Computed values

| crystal | symmetry | case | method | result |
|---|---|---|---|---|
| VAu3(101) surface | P4/nmm | 9.1 Å film | HSE | DOS near EF (about ±0.2 eV) 0.388 states/eV per atom |
| VW2Cr3(101) surface | P4/mmm | 11.2 Å film | HSE | DOS near EF (about ±0.2 eV) 0.551 states/eV per atom |
| HfVMo14 | Cmmm | - | mBEEF | DOS near EF (about ±0.4 eV) 0.548 states/eV per atom |
| full-Heusler MnRu2Sb | - | Co_{Mn} center, 1 in 8 | HSE | energy of substitution 0.39 eV |